CHC adsorbed on Mo(110), slab area 1.12 × 10⁻¹⁴ cm² per cell by r2SCAN+rVV10//rev-vdW-DF2 => integral formation energy per adsorbate at 0.9 nm⁻², CH4(g)/H2(g) references 1.18 eV, integral formation energy per adsorbate at 1.8 nm⁻², CH4(g)/H2(g) references 1.12 eV, integral formation energy per adsorbate at 2.7 nm⁻², CH4(g)/H2(g) references 1.13 eV, integral formation energy per adsorbate at 3.6 nm⁻², CH4(g)/H2(g) references 1.13 eV, integral formation energy per adsorbate at 4.5 nm⁻², CH4(g)/H2(g) references 1.29 eV, integral formation energy per adsorbate at 5.3 nm⁻², CH4(g)/H2(g) references 1.41 eV
Cl/RhSi(011) with Si termination (MnP-type, b < a < c setting), slab area 1.58 × 10⁻¹⁴ cm² per cell by rev-vdW-DF2 (remark: not checked against measurements; the surface itself rearranges; at best metastable in rev-vdW-DF2; may be far too high, as forms that rebuild the surface were set aside) => E_f per adsorbate at 10.7 nm⁻² (average, referenced to Cl2(g)) -1.64 eV, E_f per adsorbate at 11.4 nm⁻² (average, referenced to Cl2(g)) -1.45 eV
an adlayer of C2H5 on Al-terminated θ-CuAl2(001), 1.46 nm² cell by r2SCAN+rVV10//rev-vdW-DF2 (remark: not checked against measurements) => integral formation energy per adsorbate at 0.7 nm⁻², CH4(g)/H2(g) references 1.01 eV, integral formation energy per adsorbate at 1.4 nm⁻², CH4(g)/H2(g) references 0.99 eV, integral formation energy per adsorbate at 2.7 nm⁻², CH4(g)/H2(g) references 0.98 eV
adlayer of RuCp on Ru/Si-terminated CsCl-type RuSi(110), slab area 0.97 × 10⁻¹⁴ cm² per cell by rev-vdW-DF2 (remark: not checked against measurements) => adsorbate formation energy averaged over the layer, 1.0 nm⁻², with chemical potentials set by Ru(s), CH4(g) and H2(g) 5.36 eV, adsorbate formation energy averaged over the layer, 3.1 nm⁻², with chemical potentials set by Ru(s), CH4(g) and H2(g) 5.37 eV, adsorbate formation energy averaged over the layer, 4.1 nm⁻², with chemical potentials set by Ru(s), CH4(g) and H2(g) 5.64 eV
adsorbed P atoms on the Ni-terminated δ-Ni2Si(100) facet (b < a < c setting), slab area 1.05 × 10⁻¹⁴ cm² per cell by optB88-vdW//rev-vdW-DF2 (remark: not checked against measurements) => integral formation energy per adsorbate at 1.0 nm⁻², PH3(g)/H2(g) references -1.28 eV, integral formation energy per adsorbate at 3.8 nm⁻², PH3(g)/H2(g) references -1.05 eV, integral formation energy per adsorbate at 5.7 nm⁻², PH3(g)/H2(g) references -0.96 eV, integral formation energy per adsorbate at 7.6 nm⁻², PH3(g)/H2(g) references -0.87 eV, integral formation energy per adsorbate at 9.6 nm⁻², PH3(g)/H2(g) references -0.80 eV, integral formation energy per adsorbate at 13.4 nm⁻², PH3(g)/H2(g) references -0.58 eV
an adlayer of Cp on Rh(111), 1.57 nm² cell by optB88-vdW//rev-vdW-DF2 (remark: not checked against measurements; a forced packing, past saturation) => integral formation energy per adsorbate at 3.8 nm⁻², CH4(g)/H2(g) references 4.83 eV
atomic Ru adlayer on Al-terminated RuAl(100), slab area 1.07 × 10⁻¹⁴ cm² per cell by rev-vdW-DF2 (remark: not checked against measurements) => E_f per adsorbate at 0.9 nm⁻² (average, referenced to bulk Ru) 1.54 eV
CH3C adlayer on the Si/Ti-terminated C54-TiSi2(131) surface (a < b < c), slab area 1.11 × 10⁻¹⁴ cm² per cell by optB88-vdW//rev-vdW-DF2 (remark: not checked against measurements) => integral formation energy per adsorbate at 8.1 nm⁻², CH4(g)/H2(g) references 1.61 eV, integral formation energy per adsorbate at 9.0 nm⁻², CH4(g)/H2(g) references 1.81 eV, integral formation energy per adsorbate at 10.0 nm⁻², CH4(g)/H2(g) references 1.99 eV
CN adlayer on Si-terminated TaSi2(10-12), slab area 1.53 × 10⁻¹⁴ cm² per cell by r2SCAN+rVV10//rev-vdW-DF2 (remark: not checked against measurements; the surface itself rearranges; at best metastable in rev-vdW-DF2) => coverage-dependent average formation energy per adsorbate, θ = 9.2 nm⁻², relative to CH4, NH3 and H2 in the gas phase 2.75 eV
CH3C adsorbed on Pt(111), slab area 1.29 × 10⁻¹⁴ cm² per cell by RPBE//rev-vdW-DF2 (remark: a forced packing, past saturation) => integral formation energy per adsorbate at 14.8 nm⁻², CH4(g)/H2(g) references 4.89 eV
an adlayer of Cp on Ru(0001), 1.59 nm² cell by r2SCAN+rVV10//rev-vdW-DF2 (remark: not checked against measurements) => integral formation energy per adsorbate at 0.6 nm⁻², CH4(g)/H2(g) references 4.01 eV, integral formation energy per adsorbate at 1.3 nm⁻², CH4(g)/H2(g) references 4.05 eV, integral formation energy per adsorbate at 1.9 nm⁻², CH4(g)/H2(g) references 4.14 eV, integral formation energy per adsorbate at 2.5 nm⁻², CH4(g)/H2(g) references 4.23 eV, integral formation energy per adsorbate at 3.1 nm⁻², CH4(g)/H2(g) references 4.50 eV, integral formation energy per adsorbate at 4.4 nm⁻², CH4(g)/H2(g) references 5.24 eV
atomic Ti adlayer on Al-terminated Al3Ti(110), slab area 1.4 × 10⁻¹⁴ cm² per cell by r2SCAN+rVV10//rev-vdW-DF2 (remark: not checked against measurements; lies above a mixture of thinner and denser layers in rev-vdW-DF2; may include the slab's own magnetism; the program warned about an electronic state) => E_f per adsorbate at 11.4 nm⁻² (average, referenced to bulk Ti) 0.26 eV